DFT results

SrAuZn11 [C2/m, no. 12]
functional: r²SCAN
mean Bader charge (Sr): 1.32 e
mean Bader charge (Au): -1.02 e
mean Bader charge (Zn): -0.03 e